DFT results

4H-SiC (space group P6_3mc), defect pair of a phosphorus-on-silicon substitution and fluorine at an interstitial site, in its lowest form at each charge
functional: HSE06
remark: not checked against measurements
P_min (q = 0), lowest principal value of the elastic dipole tensor Pij (P > 0 for expansion): 7.3 eV
middle principal value of the elastic dipole tensor Pij at q = 0 (positive = expands the crystal): 8.9 eV
largest principal value of the elastic dipole tensor in charge state 0 (positive for lattice expansion): 9.8 eV

m-ZrO2, defect pair of a silicon-on-zirconium substitution and hydrogen at an interstitial site, in its lowest form at each charge
functional: HSE06
remark: not checked against measurements
lowest principal value of the elastic dipole tensor for q = -1, EF = E_VBM (positive = expansive): 6.1 eV
intermediate principal double-force moment of the defect (elastic dipole, positive = expansive), charge -1, Fermi level at the top of the valence band: 8.5 eV
largest eigenvalue of the defect force-dipole tensor at charge -1, with the Fermi level at the valence band edge (positive when the defect expands the lattice): 13.8 eV

wurtzite GaN (space group P63mc), Mg on Ga's site, in its lowest form at each charge
functional: HSE06
remark: not checked against measurements
lowest principal value of the elastic dipole tensor for q = -1, EF = E_VBM (positive = expansive): 3.4 eV
intermediate principal double-force moment of the defect (elastic dipole, positive = expansive), charge -1, Fermi level at the top of the valence band: 3.4 eV
largest eigenvalue of the defect force-dipole tensor at charge -1, with the Fermi level at the valence band edge (positive when the defect expands the lattice): 4.5 eV

monoclinic HfO2 (space group P21/c), F on O's site next to F on O's site, in its lowest form at each charge
functional: r2SCAN
remark: the pair may not be bound; not checked against measurements
lowest principal value of the elastic dipole tensor for q = +2, EF = E_VBM (positive = expansive): -3.7 eV
intermediate principal double-force moment of the defect (elastic dipole, positive = expansive), charge +2, Fermi level at the top of the valence band: 3.3 eV
largest eigenvalue of the defect force-dipole tensor at charge +2, with the Fermi level at the valence band edge (positive when the defect expands the lattice): 4.8 eV

diamond (C), boron at an interstitial site, in the lowest form on its migration path
functional: PBEsol
remark: a rival form or path lies close; the same calculation in r2SCAN missed its lab check
lowest principal value of the elastic dipole tensor for q = +1, EF = E_VBM (positive = expansive): 14.3 eV
intermediate principal double-force moment of the defect (elastic dipole, positive = expansive), charge +1, Fermi level at the top of the valence band: 23.7 eV
largest eigenvalue of the defect force-dipole tensor at charge +1, with the Fermi level at the valence band edge (positive when the defect expands the lattice): 55.5 eV

L12 Al3Sc (space group Pm-3m), zirconium-on-aluminum substitution
functional: r2SCAN
remark: not checked against measurements
P_min, lowest principal value of the elastic dipole tensor Pij (P > 0 for expansion): 7.0 eV
second-largest principal component of the elastic dipole tensor (positive if the defect expands the lattice): 7.0 eV
maximum eigenvalue of the elastic dipole tensor Pij (positive = expansive): 10.0 eV

wurtzite AlN, defect pair of a scandium-on-aluminum substitution and a missing aluminum atom, in the lowest form on its migration path
functional: r2SCAN
remark: a rival form or path lies close; not checked against measurements
lowest principal value of the elastic dipole tensor for q = -3, EF = E_VBM (positive = expansive): -15.0 eV
intermediate principal double-force moment of the defect (elastic dipole, positive = expansive), charge -3, Fermi level at the top of the valence band: 32.8 eV
largest eigenvalue of the defect force-dipole tensor at charge -3, with the Fermi level at the valence band edge (positive when the defect expands the lattice): 35.2 eV

beta-Ga2O3 (space group C2/m), Li on Ga's site next to a vacancy of O, in its lowest form at each charge
functional: r2SCAN
remark: the supercell may bias an open shell's anisotropy; not checked against measurements
lowest principal value of the elastic dipole tensor for q = +2, EF = E_VBM (positive = expansive): -0.7 eV
intermediate principal double-force moment of the defect (elastic dipole, positive = expansive), charge +2, Fermi level at the top of the valence band: 6.0 eV
largest eigenvalue of the defect force-dipole tensor at charge +2, with the Fermi level at the valence band edge (positive when the defect expands the lattice): 8.4 eV

diamond-cubic Ge, hydrogen at an interstitial site, in the lowest form on its migration path
functional: HSE06
remark: the same calculation in r2SCAN missed its lab check
lowest principal value of the elastic dipole tensor for q = -1, EF = E_VBM (positive = expansive): 1.9 eV
intermediate principal double-force moment of the defect (elastic dipole, positive = expansive), charge -1, Fermi level at the top of the valence band: 1.9 eV
largest eigenvalue of the defect force-dipole tensor at charge -1, with the Fermi level at the valence band edge (positive when the defect expands the lattice): 2.2 eV

bixbyite In2O3, defect pair of an aluminum-on-indium substitution and a nitrogen-on-oxygen substitution, in its lowest form at each charge
functional: r2SCAN
remark: not checked against measurements
lowest principal value of the elastic dipole tensor for q = +1, EF = E_VBM (positive = expansive): -14.0 eV
intermediate principal double-force moment of the defect (elastic dipole, positive = expansive), charge +1, Fermi level at the top of the valence band: -8.2 eV
largest eigenvalue of the defect force-dipole tensor at charge +1, with the Fermi level at the valence band edge (positive when the defect expands the lattice): -4.9 eV

diamond cubic Si (space group Fd-3m), defect pair of carbon at a substitutional site and carbon at an interstitial site, in its lowest form at each charge
functional: r2SCAN
remark: the spin is unsure
P_min (q = 0), lowest principal value of the elastic dipole tensor Pij (P > 0 for expansion): -9.1 eV
middle principal value of the elastic dipole tensor Pij at q = 0 (positive = expands the crystal): -9.1 eV
largest principal value of the elastic dipole tensor in charge state 0 (positive for lattice expansion): 5.9 eV

Al (space group Fm-3m), defect pair of copper at a substitutional site and an aluminum vacancy, in the lowest form on its migration path
functional: RPBE
remark: a rival form or path lies close; the same calculation in PBEsol missed its lab check
P_min, lowest principal value of the elastic dipole tensor Pij (P > 0 for expansion): -5.9 eV
second-largest principal component of the elastic dipole tensor (positive if the defect expands the lattice): -4.6 eV
maximum eigenvalue of the elastic dipole tensor Pij (positive = expansive): -4.4 eV

α-Al2O3 (space group R-3c), Si on Al's site next to a vacancy of O, in its lowest form at each charge
functional: DD-r2SCAN
remark: not checked against measurements
lowest principal value of the elastic dipole tensor for q = +1, EF = E_VBM (positive = expansive): -10.4 eV
intermediate principal double-force moment of the defect (elastic dipole, positive = expansive), charge +1, Fermi level at the top of the valence band: -6.7 eV
largest eigenvalue of the defect force-dipole tensor at charge +1, with the Fermi level at the valence band edge (positive when the defect expands the lattice): 0.8 eV

β-Si3N4, germanium-on-silicon substitution, in its lowest form at each charge
functional: DD-r2SCAN
remark: not checked against measurements
lowest principal value of the elastic dipole tensor for q = -2, EF = E_VBM (positive = expansive): 4.3 eV
intermediate principal double-force moment of the defect (elastic dipole, positive = expansive), charge -2, Fermi level at the top of the valence band: 5.3 eV
largest eigenvalue of the defect force-dipole tensor at charge -2, with the Fermi level at the valence band edge (positive when the defect expands the lattice): 21.8 eV

hcp Ru, carbon at an interstitial site, in the lowest form on its migration path
functional: PBEsol
remark: a rival form or path lies close; this method missed its lab check
P_min, lowest principal value of the elastic dipole tensor Pij (P > 0 for expansion): 16.2 eV
second-largest principal component of the elastic dipole tensor (positive if the defect expands the lattice): 16.2 eV
maximum eigenvalue of the elastic dipole tensor Pij (positive = expansive): 18.2 eV

zincite (ZnO), defect pair of a copper-on-zinc substitution and hydrogen at an interstitial site, in its lowest form at each charge
functional: DD-r2SCAN
remark: not checked against measurements
P_min (q = 0), lowest principal value of the elastic dipole tensor Pij (P > 0 for expansion): 3.8 eV
middle principal value of the elastic dipole tensor Pij at q = 0 (positive = expands the crystal): 7.0 eV
largest principal value of the elastic dipole tensor in charge state 0 (positive for lattice expansion): 7.9 eV

quartz (SiO2) (space group P3_221), technetium-on-silicon substitution, in its lowest form at each charge
functional: HSE06
remark: the supercell may bias an open shell's anisotropy; not checked against measurements
lowest principal value of the elastic dipole tensor for q = -1, EF = E_VBM (positive = expansive): 0.3 eV
intermediate principal double-force moment of the defect (elastic dipole, positive = expansive), charge -1, Fermi level at the top of the valence band: 5.4 eV
largest eigenvalue of the defect force-dipole tensor at charge -1, with the Fermi level at the valence band edge (positive when the defect expands the lattice): 14.3 eV

A-type La2O3, hafnium at an interstitial site, in the lowest form on its migration path
functional: PBEsol
remark: not checked against measurements
lowest principal value of the elastic dipole tensor for q = +4, EF = E_VBM (positive = expansive): 15.8 eV
intermediate principal double-force moment of the defect (elastic dipole, positive = expansive), charge +4, Fermi level at the top of the valence band: 17.6 eV
largest eigenvalue of the defect force-dipole tensor at charge +4, with the Fermi level at the valence band edge (positive when the defect expands the lattice): 34.5 eV

InGaZnO4 (space group P2/m), defect pair of an aluminum-on-gallium substitution and an oxygen self-interstitial, with its cations ordered, in its lowest form at each charge
functional: r2SCAN
remark: the supercell may bias an open shell's anisotropy; not checked against measurements
lowest principal value of the elastic dipole tensor for q = +1, EF = E_VBM (positive = expansive): 3.3 eV
intermediate principal double-force moment of the defect (elastic dipole, positive = expansive), charge +1, Fermi level at the top of the valence band: 6.1 eV
largest eigenvalue of the defect force-dipole tensor at charge +1, with the Fermi level at the valence band edge (positive when the defect expands the lattice): 18.5 eV

MgO (space group Fm-3m), defect pair of a sodium-on-magnesium substitution and a missing magnesium atom, in its lowest form at each charge
functional: HSE06
remark: the supercell may bias an open shell's anisotropy; not checked against measurements
lowest principal value of the elastic dipole tensor for q = +1, EF = E_VBM (positive = expansive): 7.5 eV
intermediate principal double-force moment of the defect (elastic dipole, positive = expansive), charge +1, Fermi level at the top of the valence band: 9.3 eV
largest eigenvalue of the defect force-dipole tensor at charge +1, with the Fermi level at the valence band edge (positive when the defect expands the lattice): 9.3 eV

cuprite Cu2O, zinc at an interstitial site, in the lowest form on its migration path
functional: r2SCAN
remark: a rival form or path lies close; not checked against measurements
P_min (q = 0), lowest principal value of the elastic dipole tensor Pij (P > 0 for expansion): -1.8 eV
middle principal value of the elastic dipole tensor Pij at q = 0 (positive = expands the crystal): 0.1 eV
largest principal value of the elastic dipole tensor in charge state 0 (positive for lattice expansion): 2.5 eV

hcp Co, gold at a substitutional site
functional: RPBE
remark: this method missed its lab check
P_min, lowest principal value of the elastic dipole tensor Pij (P > 0 for expansion): 9.1 eV
second-largest principal component of the elastic dipole tensor (positive if the defect expands the lattice): 9.7 eV
maximum eigenvalue of the elastic dipole tensor Pij (positive = expansive): 9.7 eV

HfZrO4 (space group Pc), palladium at an interstitial site, an ordered alloy, in the lowest form on its migration path
functional: r2SCAN
remark: a rival form or path lies close; not checked against measurements
lowest principal value of the elastic dipole tensor for q = +2, EF = E_VBM (positive = expansive): 17.1 eV
intermediate principal double-force moment of the defect (elastic dipole, positive = expansive), charge +2, Fermi level at the top of the valence band: 20.2 eV
largest eigenvalue of the defect force-dipole tensor at charge +2, with the Fermi level at the valence band edge (positive when the defect expands the lattice): 35.1 eV